Calculated properties

r2SCAN run on Ag8La2Ca2Si7Ge (Cm, #8), middle pair finished: closest separation of the Ge atom pair = 4.285 Å